Sc<sub>2</sub>PtLi (Fm-3m) was studied in DFT-PBE, where its density of states within about 0.2 eV of the Fermi level equals 0.751 states/eV per atom and its mean Fermi velocity equals 2.342 10⁵ m/s. The (010) surface of GeSiP2 (Cm) (8.6 Å film) was studied in DFT (LDA), where its density of states within about 0.2 eV of the Fermi level equals 0.249 states/eV per atom. Within DFT-PBE, the (100) surface of MoIrCuAl6 (I4mm) (6.0 Å film) is found to have a density of states within about 0.2 eV of the Fermi level of 0.552 states/eV per atom. Within WC, the (110) surface of IrSn4 (Ccce) (11.3 Å film) is found to have a density of states within about 0.2 eV of the Fermi level of 0.405 states/eV per atom. Within DFT-PBE, TiHfCN (R-3m) is found to have a density of states within about 0.2 eV of the Fermi level of 0.311 states/eV per atom. a MoP<sub>4</sub>(001) slab (C2/c) (8.1-Å-thick slab) was studied in DFT-PBE, where its density of states within about 0.2 eV of the Fermi level equals 0.370 states/eV per atom. Within PW91, MoC (P6<sub>3</sub>/mmc) is found to have a density of states within about 0.2 eV of the Fermi level of 0.378 states/eV per atom. a HfMoSi(010) slab (Pnma) (5.2-Å-thick slab) was studied in DFT-PBE, where its density of states within about 0.2 eV of the Fermi level equals 0.911 states/eV per atom.